First-principles data

AgCdTeBr [R3m] by r2SCAN+rVV10 → in-plane (ab) electron effective mass 0.16 m_e, effective mass of electrons along the crystallographic c axis 0.17 m_e
BaNi2Ga [R-3m] by r2SCAN → DOS at the Fermi level 0.47 per eV per atom
Au<sub>4</sub>GaLa<sub>5</sub> [P4/mmm] by r2SCAN → stiffness matrix element C<sub>11</sub> 93.8 GPa, stiffness matrix element C<sub>12</sub> 53.3 GPa, stiffness matrix element C<sub>13</sub> 56.3 GPa, stiffness matrix element C<sub>33</sub> 91.8 GPa, stiffness matrix element C<sub>44</sub> 21.2 GPa, stiffness matrix element C<sub>66</sub> 24.7 GPa
Au<sub>4</sub>CuGa<sub>2</sub>Sr [R-3m] by r2SCAN → DOS at the Fermi level 0.34 per eV per atom
BHNa<sub>2</sub>O<sub>2</sub> [Cmcm] by r2SCAN → electron band mass 1.10 m_e
Ga<sub>4</sub>GeRu<sub>5</sub> [P4/mmm] by r2SCAN → average volume per atom 13.5 Å³/atom
Ca3In5Br12 [P-62m] by r2SCAN+rVV10 → DOS at the Fermi level 0.19 per eV per atom
SrRu2Zn2B [P4/mmm] by r2SCAN → L* 68, CIELAB red-green coordinate a* -1, b* -5, chroma (C*<sub>ab</sub>) 6
BaCuRh<sub>2</sub> [R3m] by r2SCAN → occupation n_5p per Ba atom 6.0, Ba 5p-band center vs. E<sub>F</sub> (occupied states) -13.54 eV, occupation n_4d per Rh atom 8.4, Rh 4d-band center vs. E<sub>F</sub> (occupied states) -2.42 eV, occupation n_3d per Cu atom 9.7, Cu 3d-band center vs. E<sub>F</sub> (occupied states) -2.73 eV
Ir<sub>2</sub>SbSn [Pmc2<sub>1</sub>] by r2SCAN → shear modulus 63.2 GPa, Young's modulus 166 GPa, Poisson's ratio 0.31, D<sub>calc</sub> 13.6 g/cm³, bulk modulus 134 GPa, universal elastic anisotropy (A<sub>U</sub>) 1.0
Cl<sub>14</sub>FrHf [P1] by r2SCAN+rVV10 → plasma frequency 0.41 eV, root mean square (RMS) electron velocity on the Fermi surface 0.66 ×10⁵ m/s, interconnect figure of merit ρλ 229 ×10⁻¹⁶ Ω m², minimum unscreened plasma frequency 0.21 eV, Drude plasma energy (maximum over directions) 0.62 eV, ρλ product along the best axis 115 ×10⁻¹⁶ Ω m²
Ag<sub>2</sub>Al<sub>7</sub>La<sub>2</sub>Sr [R-3m] by r2SCAN → hyperbolic window width 0.00 eV, average imaginary part of the interband relative permittivity (800–2500 nm) 36
La4Pt3 [R-3c] by r2SCAN → La 5d partial density of states at the Fermi level per eV per La atom 1.02, La 4f partial density of states at the Fermi level per eV per La atom 0.11, Pt 5d partial density of states at the Fermi level per eV per Pt atom 0.097
Cs6MgBr8 [Fm-3m] by r2SCAN+SOC → E<sub>g</sub> (r2SCAN+SOC) 4.30 eV
Tl2MnSnCl6 [R-3] by r2SCAN+U+rVV10 → electron band mass 0.77 m_e
Rb<sub>3</sub>Te<sub>8</sub>ThTm<sub>3</sub> [R-3m] by r2SCAN+rVV10 shifted to the HSE06 gap → refractive index for 589 nm light polarised normal to the c axis 2.96, n (E ∥ c, λ = 589 nm) 2.56
MgAu6In [I4/mmm] by r2SCAN → reflectivity at 450 nm 52 %, reflectivity at 550 nm 73 %, reflectivity at 633 nm 76 %, reflectivity at 650 nm 77 %
CuO<sub>2</sub>Ra [Cmcm] by r2SCAN+U → shortest Cu–O bond length 1.88 Å, shortest Ra–O bond length 2.76 Å
Co<sub>6</sub>LaZn<sub>6</sub> [Immm] by r2SCAN → occupation n_5d per La atom 2.9, La 5d-band center vs. E<sub>F</sub> (occupied states) -2.81 eV, occupation n_4f per La atom 0.2, La 4f-band center vs. E<sub>F</sub> (occupied states) -1.73 eV, occupation n_3d per Co atom 7.9, Co 3d-band center vs. E<sub>F</sub> (occupied states) -2.41 eV
Ba2MnTaO6 [C2/c] by r2SCAN+U → magnitude of e²qQ/h at the Mn site 30.5 MHz, max. NQR freq. (Mn) 8.91 MHz, main component V<sub>zz</sub> of the EFG tensor at Ta 6.24 ×10²¹ V/m², asymmetry parameter of the electric field gradient at Ta 0.30, magnitude of e²qQ/h at the Ta site 478 MHz, max. NQR freq. (Ta) 101 MHz
HoRhSi [Pnma] by r2SCAN → plasma frequency 3.04 eV, root mean square (RMS) electron velocity on the Fermi surface 3.93 ×10⁵ m/s, interconnect figure of merit ρλ 21.8 ×10⁻¹⁶ Ω m², minimum unscreened plasma frequency 2.60 eV, Drude plasma energy (maximum over directions) 3.61 eV, ρλ product along the best axis 15.3 ×10⁻¹⁶ Ω m²
Co<sub>2</sub>PtSc<sub>4</sub> [R-3m] by r2SCAN → absolute value of the spin moment μ<sub>S</sub> at the Co site (SOC included) 1.00 μB
Sr2Ag3Al [Cm] by r2SCAN → imaginary dielectric function ε<sub>2</sub> (interband only) at 3 eV 5.6, imaginary dielectric function ε<sub>2</sub> (interband only) at 5 eV 3.7
CaMgPtSn [Cmc2<sub>1</sub>] by r2SCAN → reflectivity at 450 nm 47 %, reflectivity at 550 nm 46 %, reflectivity at 633 nm 48 %, reflectivity at 650 nm 48 %
Ge<sub>3</sub>Li<sub>2</sub>Nd<sub>2</sub> [Cmcm] by r2SCAN → average imaginary part of the interband relative permittivity (800–2500 nm) 21
HoKO<sub>12</sub>P<sub>4</sub> [C2/c] by r2SCAN (remark: 4f levels left out) → calculated derivative of the smallest direct gap with respect to ln V -4.61 eV, bulk modulus 38.3 GPa
Ba<sub>2</sub>CrHgO<sub>6</sub> [P-1] by r2SCAN → occupation n_2p per O atom 5.0, O 2p-band center vs. VBM (occupied states) -2.80 eV
Hf5Cu3 [P4/mmm] by r2SCAN → shear modulus 55.4 GPa, Young's modulus 145 GPa, Poisson's ratio 0.31, D<sub>calc</sub> 12.4 g/cm³, bulk modulus 126 GPa, universal elastic anisotropy (A<sub>U</sub>) 0.33
Ge<sub>2</sub>Ir<sub>3</sub>La [P6/mmm] by r2SCAN → resistivity × MFP, worst axis 38.6 ×10⁻¹⁶ Ω m²
PbGaCl3 [C2/m] by r2SCAN+rVV10 → shortest Ga–Cl bond length 2.74 Å, shortest Pb–Cl bond length 2.90 Å
O<sub>7</sub>Rb<sub>2</sub>W<sub>2</sub> [Pbam] by r2SCAN+SOC → E<sub>g</sub> (r2SCAN+SOC) 2.38 eV
C<sub>7</sub>H<sub>14</sub>ClNO<sub>6</sub> [P-1] by r2SCAN+rVV10 → magnitude of e²qQ/h at the Cl site 6.30 MHz, max. NQR freq. (Cl) 3.29 MHz